Simulation summary

Formula	Symmetry	Theory	Compression modulus [GPa]
Zr-Pd-Ag compound ZrPd6Ag	P4/mmm	DFT (r2SCAN)	166
PdCu5Si2	Immm	DFT (r2SCAN)	163
Sc3Fe7B2 (scandium iron boride)	R-3m	DFT (r2SCAN)	146
Ca-Fe-Ir compound CaFeIr	Imma	DFT (r2SCAN)	119